First-principles data

formula	symmetry	method	result
Ag1 F11 Te2	Ima2	r²SCAN	Bader partial charge averaged over Ag sites 0.86 e; Bader partial charge averaged over Te sites 3.32 e; Bader partial charge averaged over F sites -0.68 e
Ge1 O1 Pu1 Se2	P2_1/m	r²SCAN	formation energy -1.67 eV/atom
Bi5 Pd2 Sr4	P2/m	r2SCAN+rVV10	hyperbolic bandwidth 0.00 eV; mean imaginary dielectric constant ε₂ due to interband transitions at wavelengths of 800 to 2500 nm 29
La4Ti3O8S4	C2	r2SCAN shifted to the HSE06 gap	long-wavelength refractive index 2.41; clamped-ion dielectric permittivity ε(∞) 5.82; n(589 nm) 2.55; birefringence in the long-wavelength limit 0.122; optical anisotropy Δn (589 nm) 0.163; threshold energy for direct absorption of 1 per micrometer 2.87 eV
Ga2 Ir1 Ru1	P4/mmm	r²SCAN	plasma energy 6.37 eV; root-mean-square Fermi velocity 8.13 ×10⁵ m/s; bulk resistivity × electron mean free path 10.7 ×10⁻¹⁶ Ω m²; lowest Drude plasma frequency 6.08 eV; ωp,max 6.51 eV; ρ0λ along the best axis 9.92 ×10⁻¹⁶ Ω m²
I1 P5 Sr8	I-4	r2SCAN+rVV10	energy above the convex hull 0.0 meV per atom; atomization energy per atom 3.88 eV/atom; ρ_calc 3.99 g cm⁻³; formation enthalpy with spin-orbit coupling -1.397 eV/atom
C12H8Cl2N4Ni	P2_1/c	r2SCAN+rVV10	elastic modulus c11 35.9 GPa; elastic modulus c12 5.5 GPa; elastic modulus c13 9.9 GPa; elastic modulus c22 14.1 GPa; elastic modulus c23 11.1 GPa; elastic modulus c33 30.4 GPa
Cs2 H6 Ni1	Fm-3m	r²SCAN	DOS effective mass md* of the conduction band 2.7 m_0; NC (300 K) 1.1e+20 cm^-3; splitting between the lowest and second-lowest conduction bands 1.31 eV; splitting of the top two valence bands 0.00 eV